Calculated properties

- ZnSnO3 in the amorphous state, reaction Zn-O + NH3 → Zn-NH2 + H-O of one molecule with one Zn-O bond, one reaction site selected for a low transition state, bond length 2.01 Å, 4 O on the attacked Zn, 2 Sn and 1 Zn on the leaving O, angles to that bond at O of 98° and 132°: r2SCAN+rVV10 (remark: barely checked against measurements; a learned potential made the glass; other bonds change too; probably about 0.2 eV too low, to judge by coupled cluster on molecules; the search is unsure in glasses with a metal; the energy may include a settling of the glass; a higher saddle may lie on the way) relative TS energy ΔETS (w.r.t. the gas-phase reactant and guest-free glass) 0.67 eV
- porous organosilica glass (SiCOH) with Me/Si = 2/3 (simulation cell: Si27C18O45H54), reaction Si-O + CH3OH → Si-OCH3 + H-O of one molecule with one Si-O bond, scission of one 1.64 Å bond chosen for its low-lying transition state, with 3 O and 1 C around the attacked silicon and 2 Si subtending 128° at the leaving oxygen: r2SCAN+rVV10 (remark: barely checked against measurements; the glass is a bond-switching model; probably about 0.2 eV too low, to judge by coupled cluster on molecules) relative TS energy ΔETS (w.r.t. the gas-phase reactant and guest-free glass) 0.83 eV, energy barrier relative to the most stable pre-reaction complex at the bond 1.29 eV
- sp²-bonded amorphous BN, reaction B-N + HBr → B-Br + H-N of one molecule with one B-N bond, one representative bond, d(B–N) = 1.48 Å, forming ∠B–N–B = 105° and 108°, attacked B bound to 3 N, leaving N to 3 B: r2SCAN+rVV10 (remark: barely checked against measurements; the glass is a bond-switching model; probably about 0.2 eV too low, to judge by coupled cluster on molecules; the highest of 3 saddles) relative TS energy ΔETS (w.r.t. the gas-phase reactant and guest-free glass) 2.28 eV, energy barrier relative to the most stable pre-reaction complex at the bond 2.31 eV
- Si36O75H6 model of amorphous SiO2 with a 1:6 OH-to-Si ratio, reaction Si-O + CH3OH → Si-OCH3 + H-O of one molecule with one Si-O bond, attack on Si bonded to 4 O, cleaving one typical 1.61 Å bond to O that bridges 2 Si at 156°: rev-vdW-DF2 on r2SCAN+rVV10 geometries (remark: barely checked against measurements; the glass is a bond-switching model; probably about 0.2 eV too low, to judge by coupled cluster on molecules) relative TS energy ΔETS (w.r.t. the gas-phase reactant and guest-free glass) 1.43 eV, energy barrier relative to the most stable pre-reaction complex at the bond 1.81 eV
- a-SiCN:H with 21 at.% H (modeled as Si46N32C26H28), reaction Si-N + HCl → Si-Cl + H-N of one molecule with one Si-N bond, at one 1.71 Å bond picked for a low transition state and as typical, with the attacked Si bonded to 1 H and 3 N, and the leaving N to 1 H and 2 Si at angles of 92° and 131° to the bond: r2SCAN+rVV10 (remark: barely checked against measurements; the glass is a bond-switching model; this glass's gap and easiest reactions may be those of defects; probably about 0.2 eV too low, to judge by coupled cluster on molecules; the highest of 2 saddles; the attacked bond doesn't fully break) relative TS energy ΔETS (w.r.t. the gas-phase reactant and guest-free glass) -0.42 eV, energy barrier relative to the most stable pre-reaction complex at the bond 0.17 eV
- Si2N2O in the amorphous state, reaction Si-N + CH3OH → Si-OCH3 + H-N of one molecule with one Si-N bond, one representative bond, d(Si–N) = 1.72 Å, forming ∠Si–N–Si = 118° and 128°, attacked Si bound to 4 N, leaving N to 3 Si: r2SCAN on r2SCAN+rVV10 geometries (remark: barely checked against measurements; a learned potential made the glass; other bonds change too; probably about 0.2 eV too low, to judge by coupled cluster on molecules; the attacked bond doesn't fully break) relative TS energy ΔETS (w.r.t. the gas-phase reactant and guest-free glass) 3.83 eV, energy barrier relative to the most stable pre-reaction complex at the bond 0.65 eV
- amorphous SiC:H dielectric whose H atomic fraction is 42% (represented by Si40C44H60), reaction Si-H + HBr → Si-Br + H2 of one molecule with one Si-H bond, averaged over 3 representative bonds: r2SCAN on r2SCAN+rVV10 geometries (remark: barely checked against measurements; the glass is a bond-switching model; probably about 0.2 eV too low, to judge by coupled cluster on molecules; a higher saddle may lie on the way; at some sites it includes a lasting rearrangement of the glass) relative TS energy ΔETS (w.r.t. the gas-phase reactant and guest-free glass) 2.03 eV
- borophosphosilicate glass with three B and two P to 14 Si (modelled as Si28B6P4O75), reaction Si-O + CH3OH → Si-OCH3 + H-O of one molecule with one Si-O bond, at one 1.6 Å bond picked as typical, with the attacked Si bonded to 4 O, and the leaving O to 2 Si at an angle of 138° to the bond: r2SCAN on r2SCAN+rVV10 geometries (remark: barely checked against measurements; the glass is a bond-switching model; probably about 0.2 eV too low, to judge by coupled cluster on molecules; a higher saddle may lie on the way) relative TS energy ΔETS (w.r.t. the gas-phase reactant and guest-free glass) 2.12 eV, energy barrier relative to the most stable pre-reaction complex at the bond 1.62 eV